Crystal	Symmetry	System	Functional	Remark	Result
InGaZnO4	P2/m	F on O's site next to Li on Zn's site, with its cations ordered, on the O site with 3 In + 1 Zn neighbours at a mean 2.12 Å, net spin 2 μB at charge +2 and 1 μB at charge +1	HISS	such barriers missed their lab check, and real ones can be far lower	classical hole capture barrier at charge +1 from the configuration coordinate diagram 0.15 eV
Si (silicon)	-	Ge_Si-N_i, net spin 0 μB at charge +1 and 1 μB at charge 0	r²SCAN	such barriers missed their lab check, and real ones can be far lower	classical hole capture barrier at charge 0 from the configuration coordinate diagram 0.03 eV; Marcus activation energy for hole capture by the defect in charge state 0 0.03 eV
rutile tin dioxide	P42/mnm, tetragonal	Si_Sn defect, net spin 1 μB at charge +1 and 0 μB at charge 0	HSE06	the carrier changes its orbital on the way; such barriers missed their lab check, and real ones can be far lower	classical activation energy for electron capture at charge +1, from the CC diagram 0.22 eV
GaP (gallium phosphide)	-	As_Ga defect, net spin 1 μB at charge +1 and 0 μB at charge 0	HISS	such barriers missed their lab check, and real ones can be far lower	classical activation energy for electron capture at charge +1, from the CC diagram 1.10 eV; Marcus barrier for electron capture in charge state +1 1.06 eV; Marcus activation energy for hole capture by the defect in charge state 0 2.01 eV
cubic yttrium oxide	-	Zr_Y defect, on the Y site with 6 O neighbours at a mean 2.28 Å, net spin 0 μB at charge +1 and 1 μB at charge 0, in a metastable form at charge +1	HSE06	from an extrapolated curve; such barriers missed their lab check, and real ones can be far lower	classical activation energy for electron capture at charge +1, from the CC diagram 0.06 eV; Marcus barrier for electron capture in charge state +1 0.07 eV
HfZrO4 (HZO)	Pc, monoclinic	Ga_Hf-Vac_O, on the O site with 2 Hf + 1 Zr neighbours at a mean 2.11 Å, net spin 1 μB at charge 0 and 0 μB at charge -1	DD-r²SCAN	one charge is never the lowest (negative U); one vibration describes it poorly; such barriers missed their lab check, and real ones can be far lower	classical activation energy for electron capture at charge 0, from the CC diagram 0.35 eV; Marcus barrier for electron capture in charge state 0 0.10 eV
α-alumina	-	C_O defect, net spin 0 μB at charge +6 and 1 μB at charge +5, in a metastable form at charge +6	HISS	it has rearranged away from the named sites; one charge is never the lowest (negative U); the same atoms are lower as another defect; an unsure charge correction; such barriers missed their lab check, and real ones can be far lower	classical hole capture barrier at charge +5 from the configuration coordinate diagram 0.11 eV; Marcus activation energy for hole capture by the defect in charge state +5 0.09 eV
AlN (aluminum nitride)	-	Ti_Al-H_i, net spin 1 μB at charge +1 and 0 μB at charge 0, in a metastable form at charge +1	r²SCAN	one charge is never the lowest (negative U); such barriers missed their lab check, and real ones can be far lower	classical activation energy for electron capture at charge +1, from the CC diagram 1.73 eV; classical hole capture barrier at charge 0 from the configuration coordinate diagram 0.00 eV; Marcus activation energy for hole capture by the defect in charge state 0 0.01 eV